Simulation summary

According to r²SCAN, Er2RhSi3(10-11) surface [P6_3/mmc] has a specific surface energy of 1.40 J m-2. According to r²SCAN, Sr3Zr2O6(011) surface [Cmc2_1] (remark: may be polar) has a specific surface energy of 1.04 J m-2. At the r²SCAN+rVV10 level, LiThSnP3 [P-3m1] shows a calculated band gap E_g of 0.59 eV. At the r²SCAN level, Nd7CO10 [P-1] shows a ΔH_f of -3.32 eV/atom.